{"formula": "Hg5In2Te8", "sg": "I-4m2", "case": "neutral Hg vacancy (site 2 of 2), 30-atom cell, from the pure elements", "xc": "PET-OMat-S (machine-learned potential)", "ΔEf [eV]": 0.9}
{"formula": "ordered InSe0.5S0.5", "sg": "Pmn21", "xc": "PBE", "enthalpy of formation [eV/atom]": -0.5}
{"formula": "GaIr4Mg2Sb", "sg": "R-3m", "case": "neutral iridium vacancy (VIr) (14-fold site), 32-site supercell, all Δμ = 0 relative to the elemental phases", "xc": "PBE", "ΔEf [eV]": -0.5}
{"formula": "CoNiTe4(10-10)", "sg": "P-3m1", "case": "10.0 Å slab", "xc": "PBE", "mean nearest-neighbor separation [Å]": 2.508, "film thickness t from the outermost nuclear positions [Å]": 8.650, "shortest interatomic distance [Å]": 2.462}
{"formula": "Hf3O8Si", "sg": "Immm", "xc": "r²SCAN", "directionally averaged hole effective mass (harmonic mean) [m0]": 1.714, "E_mix (ref. SiO2 and HfO2, both P42/mnm) [meV/atom]": 112.4}
{"formula": "BiSbI6", "sg": "P312", "case": "sheet, 2 layers", "xc": "PBE+D3(BJ)", "ionization potential (IP) [eV]": 6.1}
{"formula": "Mn2O12Sr4TiZr", "sg": "I4/mmm", "xc": "PBEsol", "remark": "not the ground state; doubtful: it includes the strain energy of another functional's geometry", "E_mix (ref. Sr2TiMnO6 and Sr2ZrMnO6, both P4/mmm) [meV/atom]": -3.716}
{"formula": "Ag2BaS2(10-11)", "sg": "P-3m1", "case": "13.5 Å slab", "xc": "PBEsol", "ionization potential (IP) [eV]": 4.8}
{"formula": "Cd2Zn3S4Se", "sg": "R3m", "xc": "PBE", "bulk modulus B0 [GPa]": 59}
{"formula": "ordered InSe0.5Te0.5", "sg": "Cm", "xc": "PBE+D3(BJ)", "V/N [Å³ per atom]": 32}
{"formula": "Hf4NbRe4Ta3", "sg": "P2/m", "xc": "SevenNet-0 (machine-learned potential)", "V/N [Å³ per atom]": 19}
{"formula": "CNb2O(11-20)", "sg": "P-6m2", "case": "9.0 Å slab", "xc": "PBE", "surface energy [J/m^2]": 2.5}
{"formula": "Ag3CuO2", "sg": "R-3m", "xc": "PBE", "enthalpy of formation [eV/atom]": -0.2}
{"formula": "AlLiO6Sn2", "sg": "R3", "xc": "r²SCAN", "computed largest Eg near the Fermi energy [eV]": 3.177, "computed HOMO-LUMO energy gap ΔEHL [eV]": 3.177}
{"formula": "In6N5P", "sg": "P3m1", "case": "neutral nitrogen vacancy (VN) (site 3 of 5), 36-site supercell, all Δμ = 0 relative to the elemental phases", "xc": "PBEsol", "ΔEf [eV]": 1.0}
{"formula": "ordered Sc0.8In0.2N", "sg": "Immm", "xc": "SevenNet-0+D3(BJ) (machine-learned potential)", "lowest zone-center optical phonon frequency (negative if imaginary) [cm^-1]": 126.1}
{"formula": "IrNiGeSi", "sg": "Pmm2", "xc": "PBEsol", "lowest zone-center optical phonon frequency (negative if imaginary) [cm^-1]": 95.92}
{"formula": "face-centered cubic Ir", "case": "neutral native iridium interstitial (Ir_{i}), periodic cell with 27 atoms", "xc": "PBEsol", "D(E) averaged from about 0.4 eV below to about 0.4 eV above EF [states/eV per atom]": 0.902}
{"formula": "As2Nb3P2Ta", "sg": "Cm", "xc": "PET-OMAD-S (machine-learned potential)", "bulk modulus B0 [GPa]": 172}
{"formula": "Mg2CdO3", "sg": "Immm", "case": "(010) surface, 6.7 Å film", "xc": "PBE", "electron affinity χ [eV]": 3.1}
{"formula": "cubic La2O3", "sg": "Ia-3", "case": "Ba substituting for La (site 2 of 2), 1 in 16", "xc": "PBEsol", "remark": "doubtful", "net spin magnetisation per cell [Bohr magnetons]": 0.489, "max. atomic spin moment ms [Bohr magnetons]": 0.035}
{"formula": "ZnSn2O5", "sg": "Cmcm", "case": "(001) surface, 15.6 Å film", "xc": "PBE", "surface energy [J/m^2]": 1.5}
{"formula": "AlCuNi(100)", "sg": "I4mm", "case": "7.3 Å slab", "xc": "PBE", "remark": "doubtful", "D(E) averaged from about 0.2 eV below to about 0.2 eV above EF [states/eV per atom]": 0.594}
{"formula": "hexagonal CdSe(11-20)", "case": "8.6 Å slab", "xc": "PBEsol", "electron affinity χ [eV]": 4.3, "observed": "CdSe (wurtzite, P63mc): electron affinity 4.95 eV (300 K)"}
{"formula": "Al2NP", "sg": "R3m", "xc": "LDA", "V/N [Å³ per atom]": 15}
{"formula": "Al3As2P(010)", "sg": "Cc", "case": "11.9 Å slab", "xc": "PBE", "computed direct gap Eg,dir [eV]": 1.423}
{"formula": "AgAsO2", "sg": "C2", "case": "(001) surface, 18.9 Å film", "xc": "PBEsol", "electron affinity χ [eV]": 2.9}
{"formula": "hcp Sc(10-10)", "case": "8.6 Å slab", "xc": "PBE", "surface energy [J/m^2]": 1.2}
{"formula": "SbGaSe2Te", "sg": "R3m", "xc": "WC", "D(E) averaged from about 0.2 eV below to about 0.2 eV above EF [states/eV per atom]": 0.166}
{"formula": "CoFe", "sg": "P2/c", "xc": "PBE", "total magnetic moment per atom [μ_B/atom]": 2.2, "observed": "CoFe (CuZn type, Pm-3m): saturation moment per atom 2.35 μB (0 K, ordered state)"}
{"formula": "HfS2Se2Sn", "sg": "Cm", "case": "ultrathin sheet, 2-layer slab", "xc": "PBE+D3(BJ)", "cleavage energy Ecl [J/m^2]": 0.4}
{"formula": "ordered Hf0.5Ti0.5O2(010)", "sg": "P21/m", "case": "7.7 Å slab", "xc": "r²SCAN", "ionization potential (IP) [eV]": 7.8}